DFT results

| Crystal | Space group | Case | Theory | Remark | Result |
|---|---|---|---|---|---|
| Cu₆Zn₂N | P4/mmm, No. 123 | - | SevenNet-0 (machine-learned potential) | - | elastic modulus C44 10.25 GPa; Poisson's ratio (Hill) 0.417; polycrystalline longitudinal elastic wave velocity vl 4.091 km/s; vt (polycrystal) 1.540 km/s; Debye temperature (elastic) 226.9 K |
| Hf3S3Se2Te | R3 | - | DD-RSH-CAM | - | calculated Eg 1.10 eV |
| magnesium metavanadate (MgV₂O₆) | C2/m, No. 12 | +0.8% biaxial strain in the (001) plane | r2SCAN | doubtful: this method may have relaxed the cell to another structure than the given one | ε(0) 11.4 |
| AgCuZnSiTe2Se2 | P1 | - | r2SCAN+D4 | - | heat of formation -0.31 eV atom⁻¹ |
| copper zinc silicon sulfide (Cu₂ZnSiS₄) | Pmn2₁, No. 31 | +0.75% uniaxial strain along [001] | r2SCAN | - | lowest ω_opt(Γ) (< 0 if imaginary) 66.48 cm^-1; mean high-frequency relative permittivity 6.699; mean long-wavelength refractive index 2.588 |
| ScAlN₂ | P4̄m2, No. 115 | +2% biaxial strain in the (110) plane | r2SCAN | - | a-axis lattice constant 3.248 Å; lattice constant c 4.755 Å; theoretical density 3.313 g cm⁻³; average nearest-neighbor distance ⟨dNN⟩ 1.977 Å; smallest first-neighbour distance of scandium 2.091 Å; maximum distance from Sc to its first-shell neighbors 2.091 Å |
| α-GeTe | R3m | - | PBEsol | - | lowest ω_opt(Γ) (< 0 if imaginary) 75.70 cm^-1 |
| Cs₂SiCl₄Br₂ | I4/mmm, No. 139 | - | PBEsol | - | lowest ω_opt(Γ) (< 0 if imaginary) 41.97 cm^-1; mean high-frequency relative permittivity 3.034; mean long-wavelength refractive index 1.742; Δn (ne − no) 0.028 |
| ZrSe2Br2 | C2/m | -1.2% biaxial strain in the (001) plane | r2SCAN+D3(BJ) | without LO-TO splitting | highest-frequency Γ mode without LO–TO splitting 324 cm^-1 |
| Mn₃FeAl₄ | P4/mmm, No. 123 | - | HSE03 | doubtful: it relaxed to a cell whose proportions differ from the given one's by over 8% | bulk modulus K 93 GPa |
| HfMoGe | Pnma, No. 62 | +1.5% uniaxial strain along [010], other dimensions held | PBEsol | without LO-TO splitting | highest-frequency Γ mode without LO–TO splitting 304 cm^-1 |
| Hf₂PdAg₃ | P4mm, No. 99 | - | PET-OMAD-S (machine-learned potential) | - | atomic volume 17.6 A^3/atom |
| La₃Y₃Zn₃AlSn₂ | Imm2, No. 44 | on the lattice of La3Y3Zn3AlGa2 | MACE-MPA-0 (machine-learned potential) | - | lowest ω_opt(Γ) (< 0 if imaginary) 35.69 cm^-1 |
| Ta2O3 | C2/c | - | SCAN+rVV10 | - | heat of formation -2.49 eV atom⁻¹ |
| HfZrIr2As2 | P-4m2 | - | PBEsol | without LO-TO splitting | highest-frequency Γ mode without LO–TO splitting 243 cm^-1 |
| InGa7Se6S2 | P3m1 | -2% uniaxial strain along [11-20] | HSE06+D3(BJ) | - | calculated Eg 1.78 eV |